Within DFT (r2SCAN), a substitutional phosphorus impurity at the selenium site (PSe) (site 1 of 2) in WSeS (space group P-1) (1/8 substitution) (remark: doubtful: it includes the strain energy of another functional's geometry) is found to have a substitution energy E_sub of 1.37 eV.

Cl substituting for S (next to 3 Re) in MoRe3S4Te4 (space group R3m) (1 in 8) was studied in PET-OMat-S (machine-learned potential), where its substitution energy E_sub equals 1.32 eV.

Cd substituting for Bi in Ag3Bi (space group Pm-3m) (1 in 8) was studied in DFT-LDA, where its substitution energy E_sub equals -0.62 eV.

Within PET-OMat-S (machine-learned potential), a substitutional niobium impurity at the titanium site (NbTi) in TiSi (space group Cmmm) (doped at 1 in 16, biaxially strained by +1.2% in the (100) plane) is found to have a substitution energy E_sub of 0.52 eV.